| Crystal | Symmetry | Theory | Formation energy from the elements [eV/atom] |
|---|---|---|---|
| Br7 Ga1 La6 | Fm-3m | r²SCAN+U | -1.65 |
| cubic double perovskite Rb2KBiF6 | - | GGA-PBE | -2.62 |
| Mg4 Sb2 Te1 | Fd-3m | GGA-PBE | -0.45 |
| Li4GeO4 (lithium orthogermanate) | P-43m | r2SCAN meta-GGA | -2.01 |